Within optB88-vdW//rev-vdW-DF2, the reaction Ru(cymene)(chd)* + O* → Ru(cyclo[CH2CHCHCHCHCH])(cymene)* + OH* on Ru(0001) (chd: 1,3-cyclohexadiene, cymene: p-cymene) (remark: this method puts whole depositions too far uphill) is found to have a Δ_rE for separately adsorbed species of -1.59 eV. Within ωB97M-V//r²SCAN+rVV10, the reaction HfCpCl3 → Hf(C5H5)Cl2* + Cl* (HfCpCl3 = trichloro(cyclopentadienyl)hafnium) on amorphous TiO2 surface with an OH density of 4.1 nm⁻² (A = 1.46 nm² per cell) (remark: not checked against measurements; one patch of a glass that a learned potential made; the product is barely a minimum) is found to have an energy of the adsorbed products relative to the separated reactants of -1.54 eV. Within optB88-vdW//rev-vdW-DF2, the reaction CH3CHCH3* → CH3CCH3* + H* on Al-terminated γ-TiAl(110) (remark: not checked against measurements) is found to have a Δ_rE for separately adsorbed species of 0.13 eV. Within r²SCAN+rVV10//rev-vdW-DF2, CHC(O)CHC* → CCHCO* + CH* on Mo(110) (remark: not checked against measurements) is found to have a Δ_rE for separately adsorbed species of -0.64 eV. The reaction MoOF4 → MoOF3* + F* on clean TiN(100) surface (A = 1.16 nm² per cell) was studied in optB88-vdW//r²SCAN+rVV10 (remark: not checked against measurements), where its energy of the adsorbed products relative to the separated reactants equals -4.87 eV. Within RPBE//rev-vdW-DF2, the reaction Cu(C2H4)* → Cu* + C2H4* on Al-terminated θ-CuAl2(001) (remark: this method puts whole depositions too far uphill; the surface itself rearranges) is found to have a Δ_rE for separately adsorbed species of -0.03 eV. The reaction [C4H12NSi]* + Mo(C6H6)2 → [C4H12NSi]Mo(C6H6)* + C6H6 at a full inhibitor layer of bis(dimethylamino)dimethylsilane (bound by SiMe2(NMe2)2 + H* → SiC4H12N* + C2H7N; 2.1 per nm²), less one molecule per cell, on amorphous SiO2 surface with an OH density of 4.1 nm⁻² (A = 1.45 nm² per cell) was studied in optB88-vdW//r²SCAN+rVV10 (remark: not checked against measurements; a structure isn't fully relaxed; one patch of a glass that a learned potential made; the reference layer relaxed to a lower form; the slab has a lower form), where its energy of the adsorbed products relative to the separated reactants equals 1.10 eV and its reaction energy between isolated reactants and isolated products equals 1.75 eV. Within rev-vdW-DF2, the reaction SiHCH3* → CH3* + SiH* on Si-terminated PtSi(011) (axes b < a < c) (remark: not checked against measurements) is found to have a Δ_rE for separately adsorbed species of -0.47 eV. Within rev-vdW-DF2, the dissociation of adsorbed SiHF2 into adsorbed SiHF and F on Ni/Si-terminated NiSi(010) (b < a < c setting) (remark: not checked against measurements) is found to have a Δ_rE for separately adsorbed species of -0.50 eV. Within r²SCAN+rVV10, the reaction SiH2(g) + H* → SiH3* (insertion in a surface bond) at a surface Ge atom on Ge(111):H (A = 1.25 nm² per surface cell) (remark: not checked against measurements; a structure isn't fully relaxed) is found to have an E_rxn (product vs. separated reactants) of -3.11 eV. The reaction SiHSiH3(g) + H* → SiH2(SiH3)* (insertion in a surface bond) at a surface Ge atom next to Ge on hydrogen-covered silicon (001) 2×1 surface (A = 2.36 nm² per surface cell) was studied in r²SCAN+rVV10 (remark: not checked against measurements; a structure isn't fully relaxed), where its E_rxn (product vs. separated reactants) equals -3.13 eV. Within RPBE//rev-vdW-DF2, the reaction Cu(dmap)* + O* → Cu(CH3N(CH3)CH2C(CH3)O)* + OH* on Cu(111) (dmap: 1-dimethylamino-2-propoxide) (remark: this method puts whole depositions too far uphill) is found to have a Δ_rE for separately adsorbed species of -0.58 eV. The reaction RuCpEt(CO)2 → Ru(C5H5)(CO)2* + Et* (RuCpEt(CO)2 = dicarbonyl(cyclopentadienyl)(ethyl)ruthenium) on pristine Pt(111) (A = 1.07 nm² per cell) was studied in RPBE//r²SCAN+rVV10 (remark: not checked against measurements; its electronic state is in doubt), where its energy of the adsorbed products relative to the separated reactants equals -0.72 eV. the reaction Al(N(CH3)2)(C2H5)2* → Al(N(CH3)2)(C2H5)* + C2H5* on Al-terminated Al3Ta(110) was studied in rev-vdW-DF2 (remark: this method puts whole depositions too far uphill), where its Δ_rE for separately adsorbed species equals 0.07 eV. Within rev-vdW-DF2, MoF6* + SiCl3* → MoF5* + SiCl3F* on Mo3Si(110) (Si termination) (remark: this method puts whole depositions too far uphill) is found to have a Δ_rE for separately adsorbed species of -0.42 eV. Within PBE0-D3(BJ) on r²SCAN+rVV10 geometries, the reaction Si-N + HF → Si-F + H-N of one molecule with one Si-N bond in non-crystalline Si2N2O (lowest value found among bonds of this type) (remark: the same calculation in r2SCAN+rVV10 missed its lab check on reaction energies; a learned potential made the glass; the attacked bond doesn't fully break) is found to have an overall reaction energy from the free gas molecule and guest-free glass to the product (negative if downhill) of -1.40 eV. The reaction Hf(NMe2)4 → C8H23HfN4* + H* (by C-H scission; Hf(NMe2)4 = tetrakis(dimethylamido)hafnium) at a full inhibitor layer of butyl(dimethylamino)dimethylsilane (bound by SiMe2(nBu)(NMe2) → SiC8H20N* + ½ H2; 2.0 per nm²) on bare W(110) (1.48 nm² cell) was studied in optB88-vdW//r²SCAN+rVV10 (remark: not checked against measurements; the inhibitors move aside, over an unknown barrier), where its energy of the adsorbed products relative to the separated reactants equals -0.14 eV. the reaction Hf(HN(CH3)2)(N(CH3)2)(NH)* → Hf(N(CH3)2)(NH)* + HN(CH3)2* on Hf/N-terminated HfN(100) was studied in r²SCAN+rVV10//rev-vdW-DF2 (remark: this method puts whole depositions too far uphill; the program warned about an electronic state), where its Δ_rE for separately adsorbed species equals -0.09 eV. Within optB88-vdW//rev-vdW-DF2, cyclo[C(CHC)CCHCHCH]_ad + O_ad → cyclo[C(CHC)CCCHCH]_ad + OH_ad on the (111) surface of Ir (remark: not checked against measurements) is found to have a Δ_rE for separately adsorbed species of 0.57 eV. CH3N* → CH2N* + H* on the Si/Ti-terminated C54-TiSi2(131) surface (lattice parameters a < b < c) was studied in optB88-vdW//rev-vdW-DF2 (remark: not checked against measurements), where its Δ_rE for separately adsorbed species equals 0.36 eV. the reaction CH3CH* → CH3* + CH* on Si-terminated NiSi2(111) was studied in r²SCAN+rVV10//rev-vdW-DF2 (remark: not checked against measurements), where its Δ_rE for separately adsorbed species equals -0.07 eV. the reaction (Cp)* → CHCHCHCHCH* on Co(0001) was studied in rev-vdW-DF2 (remark: not checked against measurements), where its Δ_rE for separately adsorbed species equals 0.26 eV. Within r²SCAN+rVV10, the reaction Si-H* + aniline → Si-NHPh* + H2 on H-terminated Si(110) (one H per top-layer Si atom) (A = 1.25 nm² per cell) (remark: not checked against measurements) is found to have an energy of the adsorbed products relative to the separated reactants of -0.45 eV, a reaction energy between isolated reactants and isolated products of -0.40 eV and an energy cost of desorbing the volatile by-product of 0.05 eV. Within r²SCAN+rVV10, the reaction Na-O + H2O → Na-OH + H-O of one molecule with one Na-O bond in non-crystalline Na2Si2O5 (one representative site: d(Na–O) = 2.2 Å, attacked Na neighbors 6 O, leaving O neighbors 1 Si + 3 Na, ∠Na–O–X = 93°, 103°, 124° from this bond) (remark: this method missed its lab check on reaction energies; a learned potential made the glass; other bonds change too; the search is unsure in glasses with a metal; the attacked bond doesn't fully break) is found to have an overall reaction energy from the free gas molecule and guest-free glass to the product (negative if downhill) of 0.02 eV.